Calculated properties

amorphous Al1O0.33N0.78 on 4H-SiC; r2SCAN with hybrid band edges (remark: a learned potential made the glass; this method failed a lab check: barrier for electrons); electron barrier: 0.437 eV
Sn5TeS4 [C2/m]; r2SCAN+SOC (remark: The undoped crystal's own electrons and holes change the coefficient by 10 μV/K or more up to 10¹⁹ per cm³ at 300 K, up to 10¹⁹ at 600 K and up to 10²⁰ at 900 K, and the second set's often at heavier doping and lower temperature too. Those values hang on the gap, and on giving electrons and holes the same relaxation time. r2SCAN can close a real gap. HSE06 gives these bands no gap); undoped Seebeck coefficient (900 K): 6 μV/K
Sr₃Pd₂Au₂Ge₄ [No. 71]; DFT-r2SCAN; field gradient Vzz (Au): 2.26 ×10²¹ V/m²; field gradient's asymmetry (Au): 0.91
CsCr4VSe8 [P-1]; DFT-r2SCAN; magnetisation: 0.52 T
MgAg₂Au [No. 123], Mössbauer hyperfine parameters of 197Au; DFT-r2SCAN; quadrupole splitting (Au): -0.91 mm/s; field gradient Vzz (Au): -8.58 ×10²¹ V/m²; field gradient's asymmetry (Au): 0.00
Y3ScFe8 [R3m]; r2SCAN+SOC; orbital moments (spins along c, Sc): -0.001 μB
LaMnCo₂ [No. 166]; r2SCAN+SOC; orbital moments (spins along c, Mn): 0.036 μB; orbital moments (spins along a, Mn): -0.003 μB
tetradymite-type Sb₂Te₂Se [No. 166]; HSE06+SOC; undoped Seebeck coefficient (600 K): -21 μV/K; undoped Seebeck coefficient (900 K): -3 μV/K